Simulation summary

Crystal & Space group & Theory & Result \\
\hline
Co2AlSi2 & P3m1 & r²SCAN & smallest unscreened plasma frequency for any polarisation direction 3.60 eV; maximum plasma frequency over all directions 5.00 eV; root-mean-square band velocity at EF 6.03 10⁵ m/s; ρλ 14.4 10⁻¹⁶ Ω m²; best-axis ρλ product 12.0 10⁻¹⁶ Ω m²; worst-axis ρλ product 24.5 10⁻¹⁶ Ω m² \\
Lu2NBr2 & P-3m1 & r²SCAN+rVV10 & smallest unscreened plasma frequency for any polarisation direction 0.75 eV; maximum plasma frequency over all directions 4.12 eV; root-mean-square band velocity at EF 5.96 10⁵ m/s; ρλ 26.2 10⁻¹⁶ Ω m²; best-axis ρλ product 17.9 10⁻¹⁶ Ω m²; worst-axis ρλ product 433.1 10⁻¹⁶ Ω m² \\
scandium tantalum nitride (Sc6Ta3N7) & R-3m & r²SCAN & smallest unscreened plasma frequency for any polarisation direction 1.76 eV; maximum plasma frequency over all directions 2.77 eV; root-mean-square band velocity at EF 4.16 10⁵ m/s; ρλ 35.4 10⁻¹⁶ Ω m²; best-axis ρλ product 28.4 10⁻¹⁶ Ω m²; worst-axis ρλ product 69.5 10⁻¹⁶ Ω m² \\
Pa2CoSb4 & P-4m2 & r²SCAN+rVV10 & smallest unscreened plasma frequency for any polarisation direction 0.61 eV; maximum plasma frequency over all directions 4.29 eV; root-mean-square band velocity at EF 5.98 10⁵ m/s; ρλ 26.1 10⁻¹⁶ Ω m²; best-axis ρλ product 18.0 10⁻¹⁶ Ω m²; worst-axis ρλ product 265.0 10⁻¹⁶ Ω m² \\
Gd-Mg-Tl compound GdMgTl & P63mc & r²SCAN & smallest unscreened plasma frequency for any polarisation direction 1.92 eV; maximum plasma frequency over all directions 2.11 eV; root-mean-square band velocity at EF 4.11 10⁵ m/s; ρλ 53.7 10⁻¹⁶ Ω m²; best-axis ρλ product 53.2 10⁻¹⁶ Ω m²; worst-axis ρλ product 54.8 10⁻¹⁶ Ω m² \\
platinum copper antimonide (Pt5Cu4Sb) & P-1 & r²SCAN & smallest unscreened plasma frequency for any polarisation direction 4.50 eV; maximum plasma frequency over all directions 6.26 eV; root-mean-square band velocity at EF 6.56 10⁵ m/s; ρλ 12.3 10⁻¹⁶ Ω m²; best-axis ρλ product 9.1 10⁻¹⁶ Ω m²; worst-axis ρλ product 15.6 10⁻¹⁶ Ω m² \\
Zr-Be-In compound Zr5BeIn3 & P63/mcm & r²SCAN & smallest unscreened plasma frequency for any polarisation direction 1.57 eV; maximum plasma frequency over all directions 3.85 eV; root-mean-square band velocity at EF 2.15 10⁵ m/s; ρλ 18.1 10⁻¹⁶ Ω m²; best-axis ρλ product 8.6 10⁻¹⁶ Ω m²; worst-axis ρλ product 40.1 10⁻¹⁶ Ω m² \\
CeSi2 (cerium disilicide) & I41/amd & r²SCAN & smallest unscreened plasma frequency for any polarisation direction 4.31 eV; maximum plasma frequency over all directions 4.57 eV; root-mean-square band velocity at EF 4.71 10⁵ m/s; ρλ 13.2 10⁻¹⁶ Ω m²; best-axis ρλ product 12.4 10⁻¹⁶ Ω m²; worst-axis ρλ product 13.7 10⁻¹⁶ Ω m² \\
Ir-Zn-Ga compound IrZnGa & Fdd2 & r²SCAN & smallest unscreened plasma frequency for any polarisation direction 1.52 eV; maximum plasma frequency over all directions 2.01 eV; root-mean-square band velocity at EF 4.00 10⁵ m/s; ρλ 81.1 10⁻¹⁶ Ω m²; best-axis ρλ product 80.3 10⁻¹⁶ Ω m²; worst-axis ρλ product 82.5 10⁻¹⁶ Ω m² \\
samarium lead nitride (Sm3PbN) & Pm-3m & r²SCAN & smallest unscreened plasma frequency for any polarisation direction 4.14 eV; maximum plasma frequency over all directions 4.14 eV; root-mean-square band velocity at EF 5.17 10⁵ m/s; ρλ 15.2 10⁻¹⁶ Ω m²; best-axis ρλ product 15.2 10⁻¹⁶ Ω m²; worst-axis ρλ product 15.2 10⁻¹⁶ Ω m² \\
Hf-Ni-Be compound HfNiBe & Pnma & r²SCAN & smallest unscreened plasma frequency for any polarisation direction 2.96 eV; maximum plasma frequency over all directions 3.50 eV; root-mean-square band velocity at EF 3.12 10⁵ m/s; ρλ 15.4 10⁻¹⁶ Ω m²; best-axis ρλ product 13.6 10⁻¹⁶ Ω m²; worst-axis ρλ product 17.0 10⁻¹⁶ Ω m² \\
Sc-W-Re compound ScWRe & Imma & r²SCAN & smallest unscreened plasma frequency for any polarisation direction 4.98 eV; maximum plasma frequency over all directions 5.11 eV; root-mean-square band velocity at EF 5.64 10⁵ m/s; ρλ 11.5 10⁻¹⁶ Ω m²; best-axis ρλ product 11.3 10⁻¹⁶ Ω m²; worst-axis ρλ product 11.8 10⁻¹⁶ Ω m² \\
rubidium lutetium silver telluride (RbLuAgTe4) & P4/nmm & r²SCAN+rVV10 & smallest unscreened plasma frequency for any polarisation direction 0.16 eV; maximum plasma frequency over all directions 5.71 eV; root-mean-square band velocity at EF 10.17 10⁵ m/s; ρλ 27.0 10⁻¹⁶ Ω m²; best-axis ρλ product 18.0 10⁻¹⁶ Ω m²; transport spin polarisation Pt (negative for minority spin) 0.0 % \\
Zr-Nb-Ga-Al compound Zr3Nb2GaAl3 & P63/mcm & r²SCAN & smallest unscreened plasma frequency for any polarisation direction 2.12 eV; maximum plasma frequency over all directions 3.29 eV; root-mean-square band velocity at EF 2.52 10⁵ m/s; ρλ 21.1 10⁻¹⁶ Ω m²; best-axis ρλ product 14.0 10⁻¹⁶ Ω m²; worst-axis ρλ product 28.4 10⁻¹⁶ Ω m² \\
Co-Rh compound CoRh & Pm-3m & r²SCAN & smallest unscreened plasma frequency for any polarisation direction 6.94 eV; maximum plasma frequency over all directions 6.94 eV; root-mean-square band velocity at EF 6.21 10⁵ m/s; ρλ 7.2 10⁻¹⁶ Ω m²; best-axis ρλ product 7.2 10⁻¹⁶ Ω m²; worst-axis ρλ product 7.2 10⁻¹⁶ Ω m² \\
tantalum nickel telluride (Ta2NiTe3) & C2/m & r²SCAN+rVV10 & smallest unscreened plasma frequency for any polarisation direction 0.94 eV; maximum plasma frequency over all directions 2.44 eV; root-mean-square band velocity at EF 2.29 10⁵ m/s; ρλ 41.2 10⁻¹⁶ Ω m²; best-axis ρλ product 20.7 10⁻¹⁶ Ω m²; worst-axis ρλ product 123.6 10⁻¹⁶ Ω m² \\
ThCCl & C2/m & r²SCAN+rVV10 & smallest unscreened plasma frequency for any polarisation direction 0.18 eV; maximum plasma frequency over all directions 3.99 eV; root-mean-square band velocity at EF 4.47 10⁵ m/s; ρλ 25.6 10⁻¹⁶ Ω m²; best-axis ρλ product 13.8 10⁻¹⁶ Ω m²; transport spin polarisation Pt (negative for minority spin) 0.0 % \\
NiRuTaTe2 & P21 & r²SCAN+rVV10 & smallest unscreened plasma frequency for any polarisation direction 0.77 eV; maximum plasma frequency over all directions 2.11 eV; root-mean-square band velocity at EF 1.76 10⁵ m/s; ρλ 49.6 10⁻¹⁶ Ω m²; best-axis ρλ product 24.5 10⁻¹⁶ Ω m²; worst-axis ρλ product 113.8 10⁻¹⁶ Ω m² \\
Y2Pt3Si & Pc & r²SCAN & smallest unscreened plasma frequency for any polarisation direction 1.76 eV; maximum plasma frequency over all directions 2.10 eV; root-mean-square band velocity at EF 2.85 10⁵ m/s; ρλ 40.4 10⁻¹⁶ Ω m²; best-axis ρλ product 34.7 10⁻¹⁶ Ω m²; worst-axis ρλ product 45.7 10⁻¹⁶ Ω m² \\